Simulation summary

K2SbF5 (Cmcm), holes; HSE06 + spin-orbit coupling (remark: The holes are so heavy that they may hop rather than move in bands, which the calculation assumes); peak thermoelectric power factor per relaxation time at 300 K 8.2 ×10¹⁰ W/(m K² s); peak thermoelectric power factor per relaxation time at 600 K 11 ×10¹⁰ W/(m K² s); peak thermoelectric power factor per relaxation time at 900 K 11 ×10¹⁰ W/(m K² s)
MgBe$_{2}$S$_{3}$ (Cc), negative charge carriers (e⁻); HSE06 + spin-orbit coupling; Seebeck coefficient α for a doping density of 1e+18/cm³ at 600 K -476 μV K⁻¹; Seebeck coefficient α for a doping density of 1e+19/cm³ at 600 K -282 μV K⁻¹; Seebeck coefficient α for a doping density of 1e+20/cm³ at 600 K -130 μV K⁻¹
SiP2O7 (P21/c), at 300 K; r2SCAN; median heat-carrier MFP 73 nm; κ-weighted median phonon speed 5.2 km s⁻¹; median lifetime of heat-carrying phonons 12 ps
SrCaSeS (R3m), at 300 K; r2SCAN+rVV10; median heat-carrier MFP 34 nm; κ-weighted median phonon speed 2.4 km s⁻¹; median lifetime of heat-carrying phonons 12 ps
MgCd$_{3}$O$_{4}$ (Pmmm); r2SCAN (remark: without LO-TO splitting); highest-frequency Γ mode without LO–TO splitting 501 1/cm
Th$_{2}$O(PO$_{4}$)$_{2}$ (Cmce); r2SCAN; energy above hull (E$_{hull}$) 9 meV atom⁻¹; cohesive energy 6.69 eV per atom; mass density 5.15 g/cm^3; E$_{form}$ (SOC) -3.285 eV per atom
AgAuSe4 (P2/c), at 600 K; r2SCAN; lattice thermal conductivity 0.71 W/mK; isotope-pure lattice thermal conductivity (LTC) 0.71 W/mK; phonon thermal conductivity κ$_{ph}$ in grains of size 100 nm 0.58 W/mK; phonon thermal diffusivity 0.41 mm²/s; volumetric specific heat at constant volume 1.71 MJ/(m³ K); mode-heat-capacity-weighted average anharmonic linewidth as a percentage of frequency 7.6
FeF4 (P21/c), at 300 K; r2SCAN+U+rVV10; lattice thermal conductivity 2.8 W/mK; isotope-pure lattice thermal conductivity (LTC) 2.8 W/mK; phonon thermal conductivity κ$_{ph}$ in grains of size 100 nm 2.5 W/mK; phonon thermal diffusivity 1.0 mm²/s; volumetric specific heat at constant volume 2.82 MJ/(m³ K); mode-heat-capacity-weighted average anharmonic linewidth as a percentage of frequency 4.2
CaV(CO$_{3}$)$_{2}$ (R-3); r2SCAN+U; rms vibrational amplitude of calcium in the c direction at 298 K 0.087 angstrom; Ca RMS displacement ⊥ c at 298 K 0.088 angstrom; rms vibrational amplitude of vanadium in the c direction at 298 K 0.082 angstrom; V RMS displacement ⊥ c at 298 K 0.070 angstrom; rms vibrational amplitude of carbon in the c direction at 298 K 0.087 angstrom; C RMS displacement ⊥ c at 298 K 0.078 angstrom
IrSF (R3m), at 300 K; r2SCAN+rVV10; median v$_{g}$ of heat-carrying phonons along the κ$_{max}$ direction 2.5 km s⁻¹; median τ of heat-carrying phonons along the κ$_{max}$ direction 31 ps
NaPO$_{3}$NH$_{3}$ (P6$_{3}$), at 300 K; r2SCAN; lattice thermal conductivity κ$_{L}$ in the a direction 2.9 W/mK; lattice thermal conductivity along the b axis 2.9 W/mK; κ$_{ph}$ ∥ c 2.8 W/mK
Y$_{2}$Se$_{2}$S (Cmcm), at 600 K; r2SCAN; lattice thermal conductivity κ$_{L}$ in the a direction 1.7 W/mK; lattice thermal conductivity along the b axis 1.2 W/mK; κ$_{ph}$ ∥ c 0.99 W/mK
Ba$_{3}$Se$_{4}$I$_{2}$ (C2/c); r2SCAN+rVV10; average on-site IFC (Ba) 66 N/m; average on-site IFC (Se) 96 N/m; average on-site IFC (I) 32 N/m
Ca$_{2}$SiF$_{8}$ (C2/m); r2SCAN (remark: without LO-TO splitting); highest-frequency Γ mode without LO–TO splitting 828 1/cm
BaTeSe$_{3}$ (Pnma); HSE06; electronic contribution to the dielectric constant 7.48; refr. index 2.73; n$_{max}$ − n$_{min}$ 0.133; reflectance R (hν < E$_{g}$) 0.216; electronic polarisability 25.5 Å³ per formula unit
RbPbIO$_{6}$ (P6$_{3}$22), at 300 K; r2SCAN; frequency at 50% cumulative lattice thermal conductivity for 100 nm grains 47 1/cm; frequency at 90% cumulative lattice thermal conductivity for 100 nm grains 166 1/cm